Computed values

adsorbed SiH<sub>3</sub> on tetragonal MoSi<sub>2</sub>(112) (Si termination, 6.5 Br/nm² preadsorbed), slab cell with a surface area of 1.24 nm² by RPBE//rev-vdW-DF2 (remark: the same calculation in rev-vdW-DF2 missed its lab check on clean surfaces; the surface itself rearranges; the layer rearranges into a higher form than its reference, and a lower one may exist; the layer has a lower arrangement that the search missed) => ΔE<sub>f</sub> [SiH<sub>4</sub>(g)/H<sub>2</sub>(g) reference] 0.80 eV, change in adsorption energy relative to the clean surface (positive = weaker binding) 1.31 eV
interstitial H near the interface of Al2O3 on Ge(001), 0.5 Å into the amorphous Al2O3 from interface 2, the lower (001) face of Ge against Al2O3, bonded to 1 O at charge +1, bonded to 1 O at charge -1, Fermi level at the VBM of Ge, against H2 molecules by HISS (remark: one site in one model; not checked against measurements) => ΔE<sub>f</sub>, charge state +1 -0.99 eV, ΔE<sub>f</sub>, charge state 0 1.06 eV
atomic O adsorbed on Si-terminated Mo3Si(110) precovered with 14.8 O per nm², 1.35 nm² cell by rev-vdW-DF2 (remark: this method missed its lab check on clean surfaces; the surface itself rearranges; the layer rearranges into a higher form than its reference, and a lower one may exist; the layer has a lower arrangement that the search missed) => ΔE<sub>f</sub> [H<sub>2</sub>O(g)/H<sub>2</sub>(g) reference] -0.59 eV, change in adsorption energy relative to the clean surface (positive = weaker binding) 0.07 eV
N on O's site near the interface of amorphous SiO2 on amorphous InGaZnO4, 3.0 Å into the amorphous InGaZnO4 from interface 1, at a site bonded to 1 Ga + 1 In + 2 Zn, Fermi level at the VBM of amorphous InGaZnO4, against N2 molecules and O2 molecules by DFT (r2SCAN) (remark: one site in one model; not checked against measurements) => ΔE<sub>f</sub>, charge state -1 5.79 eV
interstitial F in amorphous InGaZnO4 of low density (5.24 g/cm³), at a site where it rests at charge -1 as a fluoride ion, with F bonded to Zn at 1.96 Å, Zn at 2.01 Å, Fermi level at the conduction band minimum, against ½F2 by DD-PBE0 (remark: a learned potential made the glass; not checked against measurements; one site in one model) => ΔE<sub>f</sub> (charge -1) -4.09 eV
near-interfacial oxygen vacancy in the GeO<sub>2</sub>/Ge(001) system, 4.1 Å from interface 1 on the amorphous GeO<sub>2</sub> side, bonded to 2 Ge atoms, E<sub>F</sub> at the valence-band top of Ge, relative to molecular O<sub>2</sub> by DFT (r2SCAN) (remark: one site in one model; not checked against measurements) => ΔE<sub>f</sub>, charge state 0 3.21 eV
Hf(MeCp)2(NH) adsorbed on Hf/N-terminated HfN(100) by optB88-vdW//rev-vdW-DF2 (remark: the same calculation in rev-vdW-DF2 missed its lab check; an adsorbate's ring lies on the surface, and has nearly left its metal) => E<sub>form</sub> using solid Hf and CH<sub>4</sub>, NH<sub>3</sub> and H<sub>2</sub> gases as references 7.71 eV
Cu(CH3N(CH2)CH2CH(CH3)O)(dmap) adsorbed on Al/Cu-terminated θ-CuAl2(101), dmap: 1-dimethylamino-2-propoxide by rev-vdW-DF2 (remark: this method missed its lab check; the surface itself rearranges; some starts fell apart, so it may be short-lived) => formation energy relative to Cu(s), CH<sub>4</sub>(g), NH<sub>3</sub>(g), H<sub>2</sub>O(g) and H<sub>2</sub>(g) 6.90 eV
SiH<sub>2</sub>I_ad on the NiSi(111) facet terminated by both Ni and Si in the presence of 7.8 preadsorbed nickel atoms per nm², slab cell with a surface area of 1.16 nm² by rev-vdW-DF2 (remark: this method missed its lab check on clean surfaces; a bond is so stretched that an adsorbate may be little more than its pieces) => E<sub>form</sub> (ref. SiH<sub>4</sub>(g), HI(g), H<sub>2</sub>(g)) -3.22 eV, change in adsorption energy relative to the clean surface (positive = weaker binding) -1.39 eV
Ir(CH<sub>2</sub>CHCH<sub>2</sub>)<sub>2</sub> on Ir(100) by optB88-vdW//rev-vdW-DF2 (remark: the same calculation in rev-vdW-DF2 missed its lab check) => formation energy (reference species: Ir(s), CH<sub>4</sub>(g), H<sub>2</sub>(g)) 3.57 eV
single H atom adsorbed on Rh(211) with 1.7 preadsorbed hexafluoroacetylacetonate ligands per nm², 1.78 nm² cell, hfac: hexafluoroacetylacetonate by r²SCAN+rVV10//rev-vdW-DF2 (remark: the same calculation in rev-vdW-DF2 missed its lab check on clean surfaces; the layer has a lower arrangement that the search missed; the search may have missed a lower arrangement of the layer; the slab's lower magnetic state isn't used) => formation energy relative to H<sub>2</sub>(g) -0.64 eV
interstitial B near the interface of SiO2 on Si3N4, 1.1 Å into the amorphous Si3N4 from interface 2, bonded to 1 N + 2 O at charge +3, bonded to 1 N + 1 O + 1 Si at charge -1, Fermi level at the VBM of amorphous Si3N4, against α-rhombohedral B by DFT (r2SCAN) (remark: one site in one model; includes a wider rearrangement of the stack; not checked against measurements) => ΔE<sub>f</sub>, charge state 0 2.94 eV
interstitial O near the interface of amorphous HfO2 on amorphous InGaZn4O7, 1.0 Å into the amorphous InGaZn4O7 from interface 2, bonded to 2 O at charge +2, bonded to 2 Hf + 1 Zn at charge -2, Fermi level at the VBM of amorphous InGaZn4O7, against O2 molecules by HISS (remark: one site in one model; not converged with the cell's size; its depth differs with its charge; not checked against measurements) => ΔE<sub>f</sub>, charge state -1 3.83 eV
aluminum substituting for gallium near the interface of amorphous Al<sub>2</sub>O<sub>3</sub> on amorphous InGaZnO<sub>4</sub>, 0.3 Å into the amorphous InGaZnO4 from interface 2, at a site bonded to 5 O, Fermi level at the VBM of amorphous InGaZnO4, against fcc Al and α-Ga by HISS (remark: one site in one model; a hybrid's energy for a metal is a doubtful reference; not checked against measurements) => ΔE<sub>f</sub>, charge state +1 -4.70 eV, ΔE<sub>f</sub>, charge state 0 -2.89 eV
CH<sub>3</sub>CH<sub>2</sub>O adsorbed on Cl-precovered Mo(110) with 8.9 Cl atoms per nm², slab cell with a surface area of 1.12 nm² by optB88-vdW//rev-vdW-DF2 (remark: the same calculation in rev-vdW-DF2 missed its lab check on clean surfaces; the layer rearranges into a higher form than its reference, and a lower one may exist) => E<sub>form</sub> (ref. CH<sub>4</sub>(g), H<sub>2</sub>O(g), H<sub>2</sub>(g)) 0.93 eV, change in adsorption energy relative to the clean surface (positive = weaker binding) 1.20 eV
gallium on the silicon site near the interface of SiO<sub>2</sub> on polar-face GaN, 2.0 Å into the amorphous SiO2 from interface 1, the Ga face, (0001), of GaN against SiO2, at a site bonded to 4 O, Fermi level at the VBM of GaN, against α-Ga and Si by hybrid DFT (HSE06) (remark: one site in one model; a hybrid's energy for a metal is a doubtful reference; not checked against measurements) => ΔE<sub>f</sub>, charge state +1 4.87 eV, ΔE<sub>f</sub>, charge state 0 5.34 eV, ΔE<sub>f</sub>, charge state -1 6.30 eV